Simulation summary

YNi2Si2 in P4/nmm by r2SCAN → L* (CIELAB colour) 72, CIELAB a* 6, colour coordinate b* 3, chroma (C*ab) 7
tetragonal Rb₇O₂Br₃ in #139 by r2SCAN+rVV10 → density-of-states mass of conduction electrons 0.39 m_e, conduction-band effective DOS at 300 K 6.2e+18 cm⁻³, energy separation to the next conduction band 0.85 eV, hole effective mass 1.5 m_e, hole DOS mass mdh 5.1 m_e, effective valence band density of states (300 K) 2.9e+20 cm⁻³